Simulation summary

| compound | functional | adatom–O bond length (shortest) at the most stable site [angstrom] | adatom z coordinate at its ground-state site, with the clean surface's topmost atom at z = 0 [angstrom] | q_Bader at the most stable adsorption site [e] | absolute Hirshfeld spin moment of the adatom at its most stable site [μB] |
|---|---|---|---|---|---|
| Zn adatom on bare MgO(100) | r²SCAN+rVV10 | 2.41 | 2.45 | -0.04 | 0.00 |